Simulation summary

| Formula | Case | Method | Remark | Result |
|---|---|---|---|---|
| amorphous HfO2 with 6.7 OH/nm² | tris(methylcyclopentadienyl)yttrium adsorbed on a full inhibitor layer of butanethiol (bound by BuSH + OH* → C4H9S* + H2O; 3.3 per nm²), 1.19 nm² cell | transition-state theory on r²SCAN+rVV10 | not checked against measurements; crowded by its periodic images; one patch of a glass that a learned potential made; with estimated vibrations | Arrhenius activation energy of molecular desorption (250 °C) 0.81 eV; log10 of the prefactor of molecular desorption in s⁻¹ (250 °C) 18.2; log10 of the rate constant of molecular desorption in s⁻¹ (150 °C) 8.6; log10 of the rate constant of molecular desorption in s⁻¹ (250 °C) 10.4; log10 of the rate constant of molecular desorption in s⁻¹ (350 °C) 11.7 |
| Ru (0001), bare | tetrakis(dimethylamido)hafnium adsorbed on a full inhibitor layer of pentanenitrile (bound by BuCN → C5H8N* + ½ H2; 2.5 per nm²), less one molecule per cell,, 1.57 nm² cell | transition-state theory on rev-vdW-DF2//r²SCAN+rVV10 | not checked against measurements; with estimated vibrations | Arrhenius activation energy of molecular desorption (250 °C) 1.68 eV; log10 of the rate constant of molecular desorption in s⁻¹ (150 °C) 3.5; log10 of the rate constant of molecular desorption in s⁻¹ (250 °C) 7.4; log10 of the rate constant of molecular desorption in s⁻¹ (350 °C) 9.9 |
| dried amorphous SiO2, with strained, exposed Si and 1.4 free OH per nm² | bis(ethylcyclopentadienyl)ruthenium adsorbed on a full inhibitor layer of (dimethylamino)trimethylsilane (bound by SiMe3(NMe2) → SiC3H9* + C2H6N*; 0.7 per nm²), 1.45 nm² cell | transition-state theory on r²SCAN+rVV10 | not checked against measurements; one patch of a glass that a learned potential made; the slab has a lower form; with estimated vibrations | Arrhenius activation energy of molecular desorption (250 °C) 0.94 eV; log10 of the prefactor of molecular desorption in s⁻¹ (250 °C) 18.2; log10 of the rate constant of molecular desorption in s⁻¹ (150 °C) 7.1; log10 of the rate constant of molecular desorption in s⁻¹ (250 °C) 9.2; log10 of the rate constant of molecular desorption in s⁻¹ (350 °C) 10.7 |
| clean TiN(100) | tricarbonyl(trimethylenemethane)ruthenium adsorbed on a full inhibitor layer of 1,3-diisopropylimidazol-2-ylidene (bound by IiPr → C9H15N2* + ½ H2; 1.7 per nm²), 1.78 nm² cell | transition-state theory on rev-vdW-DF2//r²SCAN+rVV10 | not checked against measurements; its electronic state is in doubt; with estimated vibrations | Arrhenius activation energy of molecular desorption (250 °C) 0.68 eV; log10 of the rate constant of molecular desorption in s⁻¹ (150 °C) 11.2; log10 of the rate constant of molecular desorption in s⁻¹ (250 °C) 12.8 |
| bare W(110) | HfCl4 adsorbed on a full inhibitor layer of phenylphosphonic acid (bound by PhPO3H2 → PC6H6O3* + ½ H2; 2.0 per nm²), 1.48 nm² cell | transition-state theory on optB88-vdW//r²SCAN+rVV10 | not checked against measurements; with estimated vibrations | Arrhenius activation energy of molecular desorption (250 °C) 1.27 eV; log10 of the rate constant of molecular desorption in s⁻¹ (150 °C) 3.2; log10 of the rate constant of molecular desorption in s⁻¹ (250 °C) 6.1; log10 of the rate constant of molecular desorption in s⁻¹ (350 °C) 8.0 |
| disordered RuO2 adlayer on Ru(0001) with surface OH coverage of 3.8 per nm² (model of native RuOx on Ru) | HfCl4 adsorbed on a full inhibitor layer of pyridine (bound by pyridine → pyridine*; 1.9 per nm²), less one molecule per cell,, 1.57 nm² cell | transition-state theory on r²SCAN+rVV10 | not checked against measurements; a better pose may have been missed; one patch of a glass that a learned potential made; with estimated vibrations | Arrhenius activation energy of molecular desorption (250 °C) 2.65 eV; log10 of the prefactor of molecular desorption in s⁻¹ (250 °C) 18.7; log10 of the rate constant of molecular desorption in s⁻¹ (150 °C) -12.8; log10 of the rate constant of molecular desorption in s⁻¹ (250 °C) -6.8; log10 of the rate constant of molecular desorption in s⁻¹ (350 °C) -2.7 |
| amorphous MoO3, OH coverage 4.1 nm⁻² (native MoOx model) | bis(ethylbenzene)molybdenum adsorbed, 1.46 nm² cell | transition-state theory on r²SCAN+rVV10 | not checked against measurements; one patch of a glass that a learned potential made | Arrhenius activation energy of molecular desorption (250 °C) 2.51 eV; log10 of the prefactor of molecular desorption in s⁻¹ (250 °C) 18.8; log10 of the rate constant of molecular desorption in s⁻¹ (150 °C) -11.0; log10 of the rate constant of molecular desorption in s⁻¹ (250 °C) -5.3; log10 of the rate constant of molecular desorption in s⁻¹ (350 °C) -1.4; log10 of the rate constant of molecular desorption in s⁻¹ (450 °C) 1.3 |
| Cu (100), bare | bis(ethylcyclopentadienyl)ruthenium adsorbed on a full inhibitor layer of aniline (bound by aniline → C6H6N* + ½ H2; 3.9 per nm²), less one molecule per cell,, 1.01 nm² cell | transition-state theory on rev-vdW-DF2//r²SCAN+rVV10 | not checked against measurements; crowded by its periodic images; with estimated vibrations | Arrhenius activation energy of molecular desorption (250 °C) 0.68 eV; log10 of the rate constant of molecular desorption in s⁻¹ (150 °C) 10.1; log10 of the rate constant of molecular desorption in s⁻¹ (250 °C) 11.7; log10 of the rate constant of molecular desorption in s⁻¹ (350 °C) 12.7 |
| bare amorphous Al2O3 | tricarbonyl(2,3-dimethylbutadiene)ruthenium adsorbed, 1.11 nm² cell | transition-state theory on r²SCAN+rVV10 | one patch of a glass that a learned potential made | Arrhenius activation energy of molecular desorption (250 °C) 1.14 eV; log10 of the prefactor of molecular desorption in s⁻¹ (250 °C) 19.4; log10 of the rate constant of molecular desorption in s⁻¹ (150 °C) 5.8; log10 of the rate constant of molecular desorption in s⁻¹ (250 °C) 8.4; log10 of the rate constant of molecular desorption in s⁻¹ (350 °C) 10.2; log10 of the rate constant of molecular desorption in s⁻¹ (450 °C) 11.4 |
| Si0.5Ge0.5(100) with OH on each dimer's Si and H on its Ge, on alternate sides of the row | MoCl5 adsorbed on a full inhibitor layer of (dimethylamino)trimethylsilane (bound by SiMe3(NMe2) + H* → SiC3H9* + C2H7N; 3.3 per nm²), less one molecule per cell,, 1.22 nm² cell | transition-state theory on r²SCAN+rVV10 | not checked against measurements; an electron may have moved between the precursor and the surface; one random arrangement of the alloy; with estimated vibrations | Arrhenius activation energy of molecular desorption (400 °C) 0.98 eV; log10 of the prefactor of molecular desorption in s⁻¹ (400 °C) 16.4; log10 of the rate constant of molecular desorption in s⁻¹ (250 °C) 6.9; log10 of the rate constant of molecular desorption in s⁻¹ (400 °C) 9.1; log10 of the rate constant of molecular desorption in s⁻¹ (550 °C) 10.4 |
| amorphous Si3N4 film surface with NH2 and NH site densities of 4.3 and 4.3 nm⁻², respectively | bis(acetylacetonato)dicarbonylruthenium adsorbed, 2.33 nm² cell | transition-state theory on optB88-vdW//r²SCAN+rVV10 | not checked against measurements; one patch of a glass that a learned potential made; the slab has a lower form | Arrhenius activation energy of molecular desorption (250 °C) 1.10 eV; log10 of the rate constant of molecular desorption in s⁻¹ (150 °C) 6.4; log10 of the rate constant of molecular desorption in s⁻¹ (250 °C) 8.9; log10 of the rate constant of molecular desorption in s⁻¹ (350 °C) 10.6; log10 of the rate constant of molecular desorption in s⁻¹ (450 °C) 11.8 |
| amorphous Ta2O5 with 4.7 OH/nm² | bis(cyclopentadienyl)dihydridomolybdenum adsorbed, 1.27 nm² cell | transition-state theory on ωB97M-V//r²SCAN+rVV10 | not checked against measurements; one patch of a glass that a learned potential made; the slab has a lower form | Arrhenius activation energy of molecular desorption (250 °C) 1.38 eV; log10 of the rate constant of molecular desorption in s⁻¹ (150 °C) 1.3; log10 of the rate constant of molecular desorption in s⁻¹ (250 °C) 4.5; log10 of the rate constant of molecular desorption in s⁻¹ (350 °C) 6.6; log10 of the rate constant of molecular desorption in s⁻¹ (450 °C) 8.1 |
| Pt (111), bare | MoCl5 adsorbed on a full inhibitor layer of butanethiol (bound by BuSH → C4H9S* + ½ H2; 5.4 per nm²), 1.67 nm² cell | transition-state theory on r²SCAN+rVV10 | not checked against measurements; each molecule is taken to wait as the bound ion; the adsorbed precursor is ionized, so this holds only at about one per cell; with estimated vibrations | Arrhenius activation energy of molecular desorption (400 °C) 1.29 eV; log10 of the prefactor of molecular desorption in s⁻¹ (400 °C) 16.8; log10 of the rate constant of molecular desorption in s⁻¹ (250 °C) 4.4; log10 of the rate constant of molecular desorption in s⁻¹ (400 °C) 7.2; log10 of the rate constant of molecular desorption in s⁻¹ (550 °C) 9.0 |